When CH3NCH(ads) → CH2NCH(ads) + H(ads) on Si-terminated IrSi(011), axes b < a < c, at an Si precoverage of 7.6 nm⁻² (1.57 nm² cell) is calculated with RPBE//rev-vdW-DF2 (remark: not checked against measurements), the reaction energy (each species adsorbed separately) is 0.37 eV. When a regular O atom near the interface of SiO2 on Si0.75Ge0.25(001) strained to Si (0.5 Å into the amorphous SiO2 from interface 2, total charge +1, reaction: H in a bond of the channel → H on the interface's O) is calculated with r2SCAN (remark: one path at one site in one model; an end point may not be fully relaxed; the reactants have a lower arrangement; only H's modes are counted; not checked against measurements), the zero-point correction to the forward barrier (with hydrogen) is -0.106 eV, the zero-point correction to the forward barrier (with deuterium) is -0.075 eV, the zero-point correction to the reverse barrier (with hydrogen) is -0.199 eV, the zero-point correction to the reverse barrier (with deuterium) is -0.141 eV, the zero-point correction to the reaction energy (with hydrogen) is 0.093 eV and the zero-point correction to the reaction energy (with deuterium) is 0.066 eV. We ran optB86b-vdW on r2SCAN geometries on Ir substituting for Nb in NbB2 in P6/mmm, No. 191 (remark: not checked against measurements) and found that its solution energy (against bulk Ir and bulk Nb) is 3.50 eV. We ran r2SCAN+rVV10 on the band of the C-C stretch of CH3 bonded to C (mixed with the N-C stretch of CH3 bonded to N; the higher in wavenumber of 2 such; 3 modes per cell) at the reacting site after the step O-H* + Hf(NEtMe)4 → O-Hf(NEtMe)3* + HNEtMe on hydroxylated α-cristobalite SiO2(101) (single silanols, 4.9 OH/nm²) (1.6 nm² cell) (remark: such values missed their lab check in r2SCAN+rVV10; the product may have lower forms) and found that its harmonic wavenumber (intensity-weighted mean) is 1052 cm-1. We ran rev-vdW-DF2 on CH3 adsorbed on Mo(321) precovered with 1.2 C6H6 per nm² (1.67 nm² cell) and found that its shortest bond from adsorbate C to surface Mo is 2.23 Å and its longest C-H bond length within the adsorbate is 1.13 Å. When a Si–Si defect pair (Si_Hf–Si_Hf) in baddeleyite-type HfO2 (charge +1, spin 1/2, about C1 symmetry) is calculated with HSE06, the net spin on all the Hf atoms is -0.02 electrons, the net spin on all the O atoms is 1.03 electrons and the net spin on all the Si atoms is -0.01 electrons. We ran optB88-vdW//rev-vdW-DF2 on CH3C(CH)CH2* → CH3C(CH)CH* + H* on Al/Cu-terminated θ-CuAl2(101) (remark: the same calculation in rev-vdW-DF2 missed its lab check; the surface itself rearranges) and found that its activation barrier from the adsorbed reactant is 1.33 eV. We ran LAK on r2SCAN geometries on an In atom (neighbours O at 2.07, 2.14, 2.15, 2.15 and 2.19 Å; nearest metal Zn at 3.02 Å; 2.54 Å from the defect) at an O vacancy (charge +2; the missing O was bonded to 2 In and 1 Zn; nearest metals Zn at 2.1 Å, In at 2.5 Å, In at 2.5 Å, Zn at 2.6 Å and In at 3.4 Å) in indium zinc oxide (amorphous, 5 In per 1 Zn) (remark: such values missed their lab check, which had only other elements; a learned potential made the glass) and found that its quadrupole coupling C_Q of ¹¹⁵In is -245 MHz and its field-gradient asymmetry η is 0.57. When the splitting of adsorbed SiH4 into adsorbed SiH3 and one hydrogen adatom on Si-terminated NbSi2(10-12) with silicon predeposited at an areal density of 13.7 atoms/nm² (1.53 nm² cell) is calculated with r2SCAN+rVV10//rev-vdW-DF2 (remark: not checked against measurements; the layer has a lower arrangement that the search missed), the reaction energy (each species adsorbed separately) is -1.04 eV. When a Cl atom (in Cl2P; bonded to P; one of 2 alike) of reacted PCl3 (split into Cl2P (on Ge) and Cl (on Ge)) on clean Ge(100)-p(2×2) with buckled dimers (coverage 0.78 per nm²) is calculated with HSE06 ΔSCF on r2SCAN+rVV10 geometries (remark: its lab check passed, but had no case like this; other products may be lower; less sure, as electrons probably drifted into a level that the hole pulls down), the core-level Cl 2p3/2 binding energy (from the vacuum level of the adsorbate-free surface, calibrated to one measured line) is 204.17 eV. We ran r2SCAN on a Ta–vacancy defect pair (Ta_Zr–V_Zr) in baddeleyite (ZrO2) (charge -3, atom: O with 1 Ta at 1.89 Å and 1 Zr at 2.00 Å, 1.9 Å from the defect) and found that its Bader charge of O (ground state) is -1.14 e and its change in the Bader charge of O (from the perfect crystal) is 0.16 e. We ran r2SCAN on Si on Hf's site near the interface of monoclinic HfO2(001) on amorphous SiO2 (0.4 Å into the monoclinic HfO2 from interface 2, at a site bonded to 7 O) (remark: one site in one model; a metastable level in HSE06; includes a wider rearrangement of the stack; not converged with the cell's size; the same calculation in HSE06 missed its lab check) and found that its transition level above valence band of monoclinic HfO2 (-1/-2) is 4.38 eV.